Simulation summary

Q: What does TM give for neutral interstitial Al (Al$_{i}$) in strontium palladium aluminum silicide Sr$_2$Pd$_3$AlSi$_4$ (P-4m2) (30 atoms per supercell)?
A: The density of states within about 0.4 eV of the Fermi energy is 0.339 states/eV per atom.

Q: What does vdW-DF-C09 give for intermetallic RhPd$_8$ (I4/mmm)?
A: The density of states within about 0.4 eV of the Fermi energy is 1.798 states/eV per atom.

Task: estimate the HSE result for a neutral H interstitial (H$_{i}$) in magnesium rhodium nickel boride Mg$_2$Rh$_5$NiB$_2$ (P4/mbm) (40 atoms per supercell).
Answer: density of states within about 0.4 eV of the Fermi energy 0.251 states/eV per atom, spin polarization around the Fermi energy -2.31 %, net μ$_{spin}$ per cell 5.184 Bohr magnetons and maximum spin magnetic moment on a single atom 1.306 Bohr magnetons

Task: estimate the v2-sregTM result for a neutral N-site vacancy (V$_{N}$) (site 4 of 5) in AsGa$_6$N$_5$ (Cm) (24 atoms per supercell).
Answer: density of states within about 0.4 eV of the Fermi energy 0.163 states/eV per atom